{"formula": "rhombohedral Ga₂NP", "sg": "R3m", "xc": "GGA-PBEsol", "remark": "doubtful", "resistivity from phonons at 300 K (in the basal plane) [μΩ cm]": 48.71, "resistivity from phonons at 300 K (along c) [μΩ cm]": 77.29, "electron-phonon coupling constant λ": 0.186, "electrons' mean free path at 300 K [nm]": 22.68}
{"formula": "trigonal InAl₃P₃Sb", "sg": "P3m1", "xc": "HSE", "calculated band gap [eV]": 1.05}